| crystal | symmetry | case | method | remark | result | observed |
|---|---|---|---|---|---|---|
| non-crystalline Ga-Zn oxide of metal composition Ga:Zn = 5:1 | - | O atom (bonded to 2 Ga and 1 Zn; 2.57 Å from the defect) at an O vacancy holding one H (charge +1; as H on metal; the missing O was bonded to 3 Ga; nearest metals Ga at 1.7 Å, Ga at 1.8 Å, Ga at 2.2 Å, Ga at 3.5 Å and Ga at 3.5 Å) | DFT-r2SCAN | not checked against measurements; a learned potential made the glass; without the cell's charged background, about 0.2 eV higher per unit of positive charge; with the core hole its sign may differ | O 1s binding energy shift in the initial-state approximation, relative to the O mean in the pristine film 0.45 eV; initial-state O 1s core-level shift (CLS) from the same atom's binding energy in the pristine structure 0.35 eV | - |
| H solute at the Σ5(210)[001] STGB in fcc Cu | - | one solute atom per 0.86 nm² | RPBE | the same calculation in r2SCAN missed its lab check | ΔE$_{seg}$ for the lowest-energy segregation site, bulk Cu interstitial reference (negative = attractive) -0.21 eV | - |
| the gas-phase reaction GaCl2(SMe) → GaCl2 + SMe | - | - | a collision-limit estimate on ωB97M(2)//PBE0-D3(BJ) | not checked against measurements | upper-bound log10 k(p→∞) at 200 °C, with k in s⁻¹ -17.1; upper-bound log10 k(p→∞) at 300 °C, with k in s⁻¹ -10.8; upper-bound log10 k(p→∞) at 400 °C, with k in s⁻¹ -6.5 | - |
| beta-Si$_3$N$_4$ (0001) surface, 6.0 NH$_2$/nm² + 6.0 NH/nm² | - | reaction N-MoCl4* + NH3 → N-MoCl3(NH2)* + HCl (co-reactant's ligand exchange; following N-H* + MoCl5 → N-MoCl4* + HCl; the grafted Mo is bonded to one N of the surface; one surface proton has also moved), 1.50 nm² cell | transition-state theory on rev-vdW-DF2//r²SCAN+rVV10 | r2SCAN+rVV10 missed its lab check on barriers; the products lie above the transition state | log10 k$_{ads}$→TS (k in s⁻¹) at 300 °C 3.4; log10 k$_{ads}$→TS (k in s⁻¹) at 400 °C 4.9 | - |
| AlN(0001) slab with three F adatoms per four first-layer Al atoms | - | surface F atom (bonded to H and Al; donating an H bond to Cl; level with the adsorbate-free surface's top heavy atom) beside reacted HCl (split into Cl (on Al) and H (on F)), coverage 1.00 per nm² | PBEsol ΔSCF on r²SCAN+rVV10 geometries | its lab check passed, but had no case like this; the slab has an unscreened polarization field; the slab's own field lowers the top's lines by roughly 0.55 eV against the substrate's; other products may be lower | E$_B$(F 1s) (adsorbate-free surface E$_{vac}$ = 0, calibrated to one experimental line) 693.34 eV | - |
| Si | - | Ge-Cr pair (Ge$_{Si}$–Cr$_{i}$), charge +1, spin 5/2, about C2v symmetry, nucleus: Si with 4 Si at 2.33 to 2.42 Å and 1 Cr at 2.47 Å, 2.47 Å from the atom with the most spin, mean of 2 alike | PBEsol on HSE06 geometries | the isotropic part lacks core polarization | ²⁹Si isotropic hyperfine coupling constant 4.25 MHz; ²⁹Si anisotropic hyperfine parameter b (with A∥ = a + 2b) 1.12 MHz | - |
| gas-phase electron-impact dissociative ionization e + Si$_3$H$_8$ → Si$_2$H$_5$⁺ + SiH$_3$ + 2e | - | - | B2GP-PLYP-D3(BJ)//ωB97X-D3(BJ) | not checked against measurements | 0 K thermochemical limit for the reaction 10.71 eV | - |
| bare anatase TiO2(101) | - | ordered monolayer of the phosphonic acid C11H25O4P (R-PO(OH)2 → RPO3H* + H*, R = 11-hydroxyundecyl, H* on a surface anion), 3.45 molecules per nm², 2 per cell | optB88-vdW on rev-vdW-DF2 geometries | not checked against measurements | energy of reaction per attached molecule starting from the unfunctionalised substrate and the gas (negative if downhill) -3.60 eV | - |
| α-Al$_2$O$_3$ | - | Na interstitial defect | DD-RSH-CAM | a lower state may be missing; this method missed its lab check on levels | FWHM at 300 K of the luminescence from hole capture by a centre of charge 0 1.04 eV | - |
| borophosphosilicate glass (Si$_{28}$B$_6$P$_4$O$_{75}$, B:P:Si = 3:2:14) | - | reaction P=O + NH3 → P(NH2)-OH of one molecule with one P=O bond, at one 1.45 Å bond picked for a low transition state, with the attacked P bonded to O at 1.45, O at 1.56, O at 1.57 and O at 1.58 Å, and the double bond's O to P at 1.45 Å, the 2nd of 2 such | r²SCAN on r²SCAN+rVV10 geometries | barely checked against measurements; the glass is a bond-switching model; probably about 0.2 eV too low, to judge by coupled cluster on molecules | reaction barrier measured from the free molecule and the empty glass 1.17 eV; activation energy E$_a$ from the lowest-energy pre-reaction state at the bond 1.41 eV | - |
| one Cs atom on suspended single-layer h-BN with a double vacancy | - | at the transition state for passing through | r²SCAN+rVV10 | - | normal distance to the central plane of the 2D layer 0.15 Å; net Bader charge of Cs 0.82 e; m$_{Hirshfeld}$(Cs) 0.12 μ_B; M$_{tot}$ 1 μ_B; nearest-neighbour Cs–B distance 2.24 Å; nearest-neighbour Cs–N distance 2.29 Å | - |
| unsupported (110) nanosheet comprising 4 cationic layers of t-HfO$_2$ (P42/nmc) | - | indexed on a 3.6 × 3.6 × 5.2 Å cell, with 2 H2O taken up on each face per 26 Å² cell | r²SCAN+rVV10 | not checked against measurements; sensitive to the arrangement of H | magnitude of the vacuum potential step across the slab 0.00 eV | - |
| Ni$_2$Si | Pnma, orthorhombic | (111) slab, outer planes as cut: Si/Si/Ni/Ni at depths of 0.0/0.2/0.8/0.9 Å, axes: 5.0 × 3.7 × 7.0 Å | r²SCAN+rVV10//rev-vdW-DF2 | not checked against measurements | workfunction 5.01 eV | Ni2Si (Pnma): work function 4.94 eV |
| the gas-phase reaction TiPhCl3 → TiCl3 + Ph | - | - | a collision-limit estimate on r²SCAN-D4//PBE0-D3(BJ) | not checked against measurements | upper-bound log10 k(p→∞) at 200 °C, with k in s⁻¹ -10.1; upper-bound log10 k(p→∞) at 300 °C, with k in s⁻¹ -5.1; upper-bound log10 k(p→∞) at 400 °C, with k in s⁻¹ -1.5 | - |
| amorphous SiO$_2$ with 4.1 OH/nm² | - | reaction O-H* + Si(nPr)Cl3 → O-Si(nPr)Cl2* + HCl (first ligand exchange), 1.45 nm² cell | r²SCAN+rVV10 | this method missed its lab check on barriers; a higher saddle may lie on the way; one patch of a glass that a learned potential made | activation barrier from the adsorbed state 1.27 eV; transition state energy with respect to the isolated reactants 0.46 eV; reverse reaction barrier relative to the adsorbed product state 1.17 eV; energetic span of the reaction path, desorption included (largest rise from any state to a later one) 1.27 eV | - |
| CH$_3$C(CH$_3$)NCHC/NiSi$_2$(111) (Si-terminated) | - | - | optB88-vdW//rev-vdW-DF2 | the same calculation in rev-vdW-DF2 missed its lab check | formation energy relative to CH$_4$(g), NH$_3$(g) and H$_2$(g) 5.65 eV | - |